## orthorhombic RuAgPtNiAl4 (Pmmm)
PET-OMat-S (machine-learned potential) results
volume: 14.0 A^3/atom